Calculated properties

When TaSr₃F₁₁ in P2₁/c (element: F, temperature: 800, vacancies: 0) is calculated with PET-MAD corrected by r2SCAN+rVV10, by classical dynamics (remark: an upper limit), the log10 of F's tracer diffusion coefficient (or its upper limit) at 800 K in the perfect crystal, in dynamics under a potential corrected by DFT is -6.84 cm²/s and the log ionic conductivity of F (or its upper limit) at 800 K in the perfect crystal is -1.78 log₁₀ of S/cm.
We ran PET-MAD corrected by r2SCAN+rVV10, by classical dynamics on TaK₃F₈ in P6₃mc (element: F, temperature: 800, vacancies: 0) (remark: an upper limit) and found that its log10 of F's tracer diffusion coefficient (or its upper limit) at 800 K in the perfect crystal, in dynamics under a potential corrected by DFT is -8.30 cm²/s and its log ionic conductivity of F (or its upper limit) at 800 K in the perfect crystal is -3.34 log₁₀ of S/cm.
When NbLi₂F₆ in P-31m is calculated with PET-OMat corrected by r2SCAN, by classical dynamics (remark: an upper limit), the log10 of F's tracer diffusion coefficient (or its upper limit) at 800 K in the perfect crystal, in dynamics under a potential corrected by DFT is -8.44 cm²/s and the log ionic conductivity of F (or its upper limit) at 800 K in the perfect crystal is -3.31 log₁₀ of S/cm.